crystal & case & theory & remark & core-level F 1s binding energy (from the vacuum level of the adsorbate-free surface, calibrated to one measured line) [eV] \\
\hline
bare α-Al2O3(0001) & F atom (bonded to C, and to Al of the surface) of intact adsorbed CHF3, coverage 0.73 per nm² & r2SCAN ΔSCF on r2SCAN+rVV10 geometries & its lab check passed, but had no case like this & 694.14 \\
bare monoclinic HfO2(-111) & F atom (bonded to S; one of 5 alike) of intact adsorbed SF6, coverage 0.76 per nm² & r2SCAN ΔSCF on r2SCAN+rVV10 geometries & its lab check passed, but had no case like this; less sure, as electrons probably drifted into a level that the hole pulls down & 694.41 \\
α-cristobalite SiO2(101) with 4.9 single silanols per nm² & F atom (in C2H5F4W; bonded to W; accepting an H bond from O; one of 3 alike) of the adsorbed product of the step O-WF5* + BEt3 → O-WEtF4* + BEt2F (earlier: WF6 binds at O-H and loses F as HF), coverage 0.61 per nm² & r2SCAN ΔSCF on r2SCAN+rVV10 geometries & its lab check passed, but had no case like this; the product may have lower forms & 691.33 \\